Simulation summary

crystal & system & theory & remark & charge state stable for all Fermi levels in the Si band gap [e] \\
\hline
a regular Si-Si bond with added H and OH near the interface of nitrided SiO2 on Si(001) & 1.2 Å into the Si from interface 1 & r²SCAN & one site in one model; shallow levels aren't counted; a lower structure may be missing & 0.00 \\